Computed values

Compound; Case; Theory; Remark; Thermodynamic threshold energy at 0 K [eV]
gas-phase ion-pair formation e⁻ + Ge(allyl)Me3 → Ge(allyl)Me2⁺ + CH3⁻ + e⁻; -; r2SCAN-D4//ωB97X-D3(BJ); not checked against measurements; 9.36
the gas-phase dissociative electron attachment e⁻ + MoI4 → MoI3⁻ + I; -; PBE0-D3(BJ)//ωB97X-D3(BJ); not checked against measurements; -0.60
gas-phase dissociative ionization e⁻ + GeMe3(tBu) → GeMe2(tBu) + CH3⁺ + 2 e⁻; -; r2SCAN-D4//ωB97X-D3(BJ); not checked against measurements; 13.30
gas-phase ion-pair formation e⁻ + SiHMe2 → SiMe2⁺ + H⁻ + e⁻; -; ωB97M-V//ωB97X-D3(BJ); not checked against measurements; 9.65
gas-phase dissociative electron attachment e⁻ + BMe2(SiCl3) → BMe2⁻ + SiCl3; -; r2SCAN-D4//ωB97X-D3(BJ); not checked against measurements; 3.66
gas-phase electron-impact dissociative ionization e + SnCl(OH) → Sn(OH)⁺ + Cl + 2e; -; B2GP-PLYP-D3(BJ)//ωB97X-D3(BJ); not checked against measurements; 10.79
gas-phase dissociative electron attachment e⁻ + AlMe(iPr) → Al(iPr) + CH3⁻; -; B2GP-PLYP-D3(BJ)//ωB97X-D3(BJ); not checked against measurements; 1.91
gas-phase dissociative electron attachment e⁻ + ZnEt(OSiMe3) → ZnEt⁻ + OSiMe3; -; PBE0-D3(BJ)//ωB97X-D3(BJ); not checked against measurements; 3.65
dissociative electron attachment to gas-phase WH₂Cl₂ yielding Cl⁻ and WH₂Cl; -; B2GP-PLYP-D3(BJ)//ωB97X-D3(BJ); not checked against measurements; 1.01
gas-phase ion-pair formation e⁻ + ZrMeCl3 → ZrMeCl2⁺ + Cl⁻ + e⁻; -; r2SCAN-D4//ωB97X-D3(BJ); not checked against measurements; 8.80
electron-impact fragmentation of C₂H₅ gas into the positive ion CH₃⁺ and the negative ion CH₂⁻; parent molecule: ethyl radical; r2SCAN-D4//ωB97X-D3(BJ); not checked against measurements; 13.65
the gas-phase dissociative ionization e⁻ + Rh(hfac)(cod) → Rh(hfac)⁺ + cod + 2 e⁻; cod: 1,5-cyclooctadiene, hfac: hexafluoroacetylacetonato; ωB97M-V//ωB97X-D3(BJ); not checked against measurements; 11.74
gas-phase dissociative ionization e⁻ + InMe → In + CH3⁺ + 2 e⁻; -; CCSD(T)//ωB97X-D3(BJ); not checked against measurements; 12.01
gas-phase ion-pair formation e⁻ + Sc(MeCp) → Sc⁺ + MeCp⁻ + e⁻; -; ωB97M-V//ωB97X-D3(BJ); not checked against measurements; 8.18
dissociative electron attachment to gas-phase ReH₂ yielding H⁻ and ReH; -; B2GP-PLYP-D3(BJ)//ωB97X-D3(BJ); "not checked against measurements; a ground state's spin is unsure"; 1.95
dissociative electron attachment to gas-phase SnO producing Sn⁻ and O; -; PBE0-D3(BJ)//ωB97X-D3(BJ); not checked against measurements; 3.89
the gas-phase ion-pair formation e⁻ + YF2 → YF⁺ + F⁻ + e⁻; -; r2SCAN-D4//ωB97X-D3(BJ); not checked against measurements; 9.63
gas-phase dissociative electron attachment e⁻ + TeMe → Te⁻ + CH3; -; CCSD(T)//ωB97X-D3(BJ); not checked against measurements; 0.32
SnCl₃⁻ formation through loss of neutral SiH₃O in DEA to gaseous SnCl₃(OSiH₃); -; PBE0-D3(BJ)//ωB97X-D3(BJ); not checked against measurements; -0.40
the gas-phase dissociative ionization e⁻ + SiH(SiH3)2 → SiH3SiH + SiH3⁺ + 2 e⁻; -; ωB97M-V//ωB97X-D3(BJ); not checked against measurements; 10.43
gas-phase dissociative electron attachment e⁻ + SnMeCl3 → SnMeCl2⁻ + Cl; -; B2GP-PLYP-D3(BJ)//ωB97X-D3(BJ); not checked against measurements; 0.59
gas-phase dissociative ionization e⁻ + MeSH → SMe + H⁺ + 2 e⁻; parent molecule: methanethiol; ωB97M-V//ωB97X-D3(BJ); not checked against measurements; 17.11
gas-phase DEA reaction WCl₃Br + e⁻ → WCl₂Br⁻ + Cl; -; B2GP-PLYP-D3(BJ)//ωB97X-D3(BJ); not checked against measurements; 2.12
the gas-phase dissociative ionization e⁻ + GaOI → GaO + I⁺ + 2 e⁻; -; CCSD(T)//ωB97X-D3(BJ); not checked against measurements; 12.83